Formula; Space group; Method; Result
NiV₉O₁₅; P1̄; r2SCAN+U; volume 10.1 Å³ per atom
La₂ZnAl₃; Fmmm; r2SCAN meta-GGA; "states at the Fermi level per eV per atom of its element (La 5d) 1.14; states at the Fermi level per eV per atom of its element (La 4f) 0.068; states at the Fermi level per eV per atom of its element (Zn 3d) 0.014; states at the Fermi level per eV per atom of its element (Al 3p) 0.33"